DFT results

r2SCAN predicts that the Ba2UO2(PO4)2(111) surface (space group P-1) (terminated by 2 O, with 4 O beneath) has a position of filled surface states above the valence band edge of 0.64 eV and an isotropic surface stress f (tensile positive) of 0.4 N/m.

r2SCAN gives the CuCo3(PO4)4(010) surface (space group Pm) (terminated by 2 O, with Co2P2O4, 2 O and 2 O beneath, from the bulk band edges) a conduction band minimum below the vacuum level of 7.6 eV.